Simulation summary

Calculations on PdAu2In3 (Cmmm) with PBEsol (remark: doubtful) yield a density of states within about 0.4 eV of the Fermi energy of 0.369 states/eV per atom. With r2SCAN, we obtain for monoclinic Ge3Si8C (Cm, #8) (-1.5% [100] uniaxial strain) a density of states within about 0.4 eV of the Fermi energy of 0.058 states/eV per atom, an E_strained − E_unstrained of 1.239 meV per atom and an applied uniaxial stress (σ > 0 for tension) of -1.321 GPa. Calculations on monoclinic Ta4Co7Ni (C2/m, #12) with LDA yield a density of states within about 0.4 eV of the Fermi energy of 1.365 states/eV per atom and a max. atomic spin moment ms of 0.000 μB. With PBEsol, we obtain for orthorhombic SnC2SiO8 (Immm, #71) (remark: doubtful) a density of states within about 0.4 eV of the Fermi energy of 0.296 states/eV per atom. Calculations on trigonal Hf4S5SeTe2 (P3m1, #156) (at the lattice parameters of Mo4S5SeTe2) with LDA (remark: doubtful) yield a density of states within about 0.4 eV of the Fermi energy of 0.547 states/eV per atom. With LDA, we obtain for trigonal NbGeC2 (P3m1, #156) (at the lattice parameters of NbSiC2) a density of states within about 0.4 eV of the Fermi energy of 0.220 states/eV per atom. Calculations on Co3Ni3Sn4S4 (Cm) with PBE yield a density of states within about 0.4 eV of the Fermi energy of 0.628 states/eV per atom. With PBE, we obtain for C14 Laves phase NbFe2 (applied [0001]–[1-100] shear of +0.75%) a density of states within about 0.4 eV of the Fermi energy of 1.365 states/eV per atom, a near-EF spin polarization of -5.49 %, a max. atomic spin moment ms of 1.398 μB, an E_strained − E_unstrained of 0.172 meV per atom and a τ of 0.578 GPa. With r2SCAN+rVV10, we obtain for orthorhombic NbW3Se8 (Imm2, #44) (remark: doubtful) a density of states within about 0.4 eV of the Fermi energy of 0.248 states/eV per atom. With vdW-DF-cx, we obtain for Ta3AlC2 MAX phase (-2.25% [0001] uniaxial strain) a density of states within about 0.4 eV of the Fermi energy of 0.220 states/eV per atom. With vdW-DF-C09, we obtain for orthorhombic TaMo3S8 (Imm2, #44) a density of states within about 0.4 eV of the Fermi energy of 0.230 states/eV per atom. With PBEsol, we obtain for cubic HgCr2S4 (Fd-3m, #227) (-2% [110] uniaxial strain) a density of states within about 0.4 eV of the Fermi energy of 0.242 states/eV per atom, a near-EF spin polarization of 86.05 %, a max. atomic spin moment ms of 2.862 μB, an E_strained − E_unstrained of 2.217 meV per atom and an applied uniaxial stress (σ > 0 for tension) of -1.766 GPa. Measurements on unstrained HgCr2S4 (Fd-3m) find an ordered moment of 2.71 μB (for Cr, 4.2 K). With r2SCAN, we obtain for trigonal Zr3Mo2CrN6 (P3m1, #156) (remark: not the ground state) a density of states within about 0.4 eV of the Fermi energy of 0.361 states/eV per atom, a near-EF spin polarization of 7.75 % and a max. atomic spin moment ms of 2.195 μB. Calculations on orthorhombic Ti8CN7 (Cmmm, #65) (+1% isotropic strain within the (001) plane) with r2SCAN yield a density of states within about 0.4 eV of the Fermi energy of 0.393 states/eV per atom, an E_strained − E_unstrained of 3.710 meV per atom and an average in-plane normal stress (+ tensile, − compressive) of 6.417 GPa. Calculations on cubic Hf4Co7Ge6 (Im-3m, #229) with LDA (remark: doubtful: the average over energy may be far from the value at the Fermi level itself, and can even change the other way) yield a density of states within about 0.4 eV of the Fermi energy of 0.455 states/eV per atom. Calculations on trigonal Hg4Sn2S5Te (P3m1, #156) (at a pressure of 2 GPa) with PBE yield a density of states within about 0.4 eV of the Fermi energy of 0.253 states/eV per atom.